{"compound": "Y3In4 intermetallic", "space_group": "R-3", "system": "B_i^{×}, supercell of 28 atoms", "method": "MS-B86bl", "DOS near EF (about ±0.4 eV) [states/eV per atom]": 0.604}
{"compound": "linzhiite (iron disilicide)", "system": "Ge_Si, 1 in every 16 substituted", "method": "r2SCAN-L", "DOS near EF (about ±0.4 eV) [states/eV per atom]": 0.427}
{"compound": "CeNiB4 (cerium nickel boride)", "space_group": "I4/mmm", "system": "Ba_Ce (21-fold site), 1 in every 4 substituted", "method": "r²SCAN", "DOS near EF (about ±0.4 eV) [states/eV per atom]": 0.893}
{"compound": "MgPtTe (magnesium platinum telluride)", "space_group": "F-43m", "system": "I_Te, 1 in every 8 substituted", "method": "revTPSS", "DOS near EF (about ±0.4 eV) [states/eV per atom]": 0.224}
{"compound": "Zr5Pb3P (zirconium lead phosphide)", "space_group": "P63/mcm", "method": "PBEsol", "DOS near EF (about ±0.4 eV) [states/eV per atom]": 0.538}
{"compound": "Ta5Nb6Pd intermetallic", "space_group": "Immm", "system": "v_Ta^{×} (site 2 of 3), supercell of 24 atoms", "method": "r²SCAN", "DOS near EF (about ±0.4 eV) [states/eV per atom]": 1.007}
{"compound": "Zr4C3O", "space_group": "Cmmm", "system": "F_O, 1 in every 4 substituted", "method": "r²SCAN", "DOS near EF (about ±0.4 eV) [states/eV per atom]": 0.246}
{"compound": "MgLa5Sc2 intermetallic", "space_group": "I4mm", "system": "In_Mg, 1 in every 4 substituted", "method": "SCAN+rVV10", "DOS near EF (about ±0.4 eV) [states/eV per atom]": 1.213}
{"compound": "kotulskite (palladium monotelluride)", "method": "AM05", "DOS near EF (about ±0.4 eV) [states/eV per atom]": 0.531}
{"compound": "Mg3YNi8 intermetallic", "space_group": "R3m", "system": "Cd_Mg (next to 4 Mg and 12 Ni), 1 in every 12 substituted", "method": "HSE06", "DOS near EF (about ±0.4 eV) [states/eV per atom]": 0.580}
{"compound": "Mn6CoNiP8 (manganese cobalt nickel phosphide)", "space_group": "Cm", "method": "r²SCAN", "DOS near EF (about ±0.4 eV) [states/eV per atom]": 0.574}
{"compound": "WSi2C3", "space_group": "P3m1", "method": "PBEsol", "DOS near EF (about ±0.4 eV) [states/eV per atom]": 0.303}
{"compound": "La2Pd6B (lanthanum palladium boride)", "space_group": "P-3m1", "system": "B_i^{×}, supercell of 27 atoms", "method": "vdW-DF-cx", "DOS near EF (about ±0.4 eV) [states/eV per atom]": 0.307}
{"compound": "corundum-type titanium sesquioxide", "method": "PBEsol", "DOS near EF (about ±0.4 eV) [states/eV per atom]": 0.581}
{"compound": "ZrNiGe", "space_group": "Pnma", "method": "HISS", "DOS near EF (about ±0.4 eV) [states/eV per atom]": 0.206}
{"compound": "MgTiPd2 intermetallic", "space_group": "Cmmm", "method": "optB86b-vdW", "DOS near EF (about ±0.4 eV) [states/eV per atom]": 0.773}
{"compound": "Mg2Ir3Zn6 intermetallic", "space_group": "C2/m", "method": "r2SCAN+SOC", "DOS near EF (about ±0.4 eV) [states/eV per atom]": 0.379}
{"compound": "B2 CoTi", "system": "Rh_Ti, 1 in every 16 substituted", "method": "PBEsol", "DOS near EF (about ±0.4 eV) [states/eV per atom]": 0.995, "spin polarization near EF [%]": 7.15, "net magnetic moment of the simulation cell (spin only) [μB]": 3.906, "highest spin magnetic moment among all atomic sites [μB]": 0.467}
{"compound": "Zr3TaPt2Ge4 (zirconium tantalum platinum germanide)", "space_group": "Cm", "method": "PBEsol", "DOS near EF (about ±0.4 eV) [states/eV per atom]": 0.500, "Voigt–Reuss–Hill shear modulus [GPa]": 53.21, "Young's modulus (Voigt–Reuss–Hill average) [GPa]": 144.5, "highest zone-center phonon frequency of the computed cell [cm-1]": 271.1, "VRH Poisson's ratio": 0.358, "vL (polycrystal) [km/s]": 4.693}
{"compound": "full-Heusler AlCo2Mn", "system": "Ni_Co, 6.25% Ni doping", "method": "r²SCAN", "DOS near EF (about ±0.4 eV) [states/eV per atom]": 0.576, "spin polarization near EF [%]": 37.68, "net magnetic moment of the simulation cell (spin only) [μB]": 33.49, "highest spin magnetic moment among all atomic sites [μB]": 2.855}
{"compound": "MoIr5RhGa intermetallic", "space_group": "Pmmm", "method": "vdW-DF-cx", "DOS near EF (about ±0.4 eV) [states/eV per atom]": 0.651}
{"compound": "La8GeTe4S3", "space_group": "R-3m", "system": "v_S^{×}, supercell of 32 atoms", "method": "r²SCAN", "DOS near EF (about ±0.4 eV) [states/eV per atom]": 0.512}
{"compound": "La3Cu4Zn7 intermetallic", "space_group": "C2/m", "system": "v_Zn^{×} (next to 3 Cu and 5 Zn), supercell of 28 atoms", "method": "PBEsol", "remark": "doubtful: it relaxed to a cell whose proportions differ from the given one's by over 8%", "DOS near EF (about ±0.4 eV) [states/eV per atom]": 0.598}
{"compound": "MoNi2Si3", "space_group": "R3m", "system": "Re substituting for Mo, 1 in 4", "method": "r²SCAN", "DOS near EF (about ±0.4 eV) [states/eV per atom]": 0.467}
{"compound": "Li4Ba3Bi4 intermetallic", "space_group": "C2/m", "method": "HISS", "DOS near EF (about ±0.4 eV) [states/eV per atom]": 0.094}
{"compound": "ScTe2 (scandium telluride)", "space_group": "C2/m", "system": "Ti_Sc, 1 in every 10 substituted", "method": "PBEsol", "DOS near EF (about ±0.4 eV) [states/eV per atom]": 0.347}
{"compound": "GdAgSi (gadolinium silver silicide)", "space_group": "P-62m", "method": "HSE06", "DOS near EF (about ±0.4 eV) [states/eV per atom]": 0.134, "spin polarization near EF [%]": 8.27, "highest spin magnetic moment among all atomic sites [μB]": 7.090}
{"compound": "FeNi3 intermetallic", "space_group": "Fmmm", "method": "HSE06", "DOS near EF (about ±0.4 eV) [states/eV per atom]": 0.226, "spin polarization near EF [%]": -1.71, "highest spin magnetic moment among all atomic sites [μB]": 3.463, "measured": "Fe0.25Ni0.75 (Pm-3m): ordered moment = 3.1 μB (single crystal, for Fe, 300 K, atomically ordered, neutron scattering)"}
{"compound": "Mg4Rh7As6 (magnesium rhodium arsenide)", "space_group": "Im-3m", "system": "v_As^{×}, supercell of 34 atoms", "method": "OFR2", "DOS near EF (about ±0.4 eV) [states/eV per atom]": 0.361}
{"compound": "PtSnSSe3", "space_group": "P3m1", "system": "v_Pt^{×}, supercell of 24 atoms", "method": "optB88-vdW", "DOS near EF (about ±0.4 eV) [states/eV per atom]": 0.230}
{"compound": "manganese aluminum boride", "space_group": "P4/mbm", "system": "Re_Mn, 1 in every 12 substituted", "method": "MS0", "DOS near EF (about ±0.4 eV) [states/eV per atom]": 0.221, "spin polarization near EF [%]": 11.95, "net magnetic moment of the simulation cell (spin only) [μB]": 1.739, "highest spin magnetic moment among all atomic sites [μB]": 1.209}
{"compound": "Ca3Ag8Ga intermetallic", "space_group": "Cm", "system": "v_Ca^{×} (next to 12 Ag, 3 Ca and 1 Ga), supercell of 36 atoms", "method": "HSE06", "DOS near EF (about ±0.4 eV) [states/eV per atom]": 0.350}